HfZr3WC5 [R3m, No. 160], under uniaxial strain of +3% in the [11-20] direction, other dimensions fixed; vdW-DF-cx; mean density of states in a window of roughly ±0.2 eV centred on E_F 0.230 states/eV per atom
HfMoCN [P-6]; MACE-MPA-0 (machine-learned potential); lowest zone-center optical phonon frequency (negative if imaginary) 84.96 cm^-1
Sr3Zr2TiO9 [Cmmm, No. 65]; r2SCAN+rVV10 (remark: doubtful: it includes the strain energy of another functional's geometry); formation enthalpy -3.58 eV atom⁻¹
MgCuO2 [Amm2, No. 38]; PBE+D3(BJ); formation enthalpy -1.50 eV atom⁻¹
CdSnS2 [P4mm, No. 99]; rev-vdW-DF2 (remark: without LO-TO splitting); maximum zone-center phonon frequency (no LO-TO splitting) 284 cm^-1
Ti3Se4 [C2/m, No. 12], shear strain of +3% between the [001] and [010] directions; DFT-PBEsol; magnetic moment 0.00 μ_B/atom
scheelite-type HfGeO4; DFT (LDA); theoretical VBM–CBM gap 4.36 eV
WS2, 2D slab; GFN1-xTB (tight binding); theoretical E_g (direct) 2.159 eV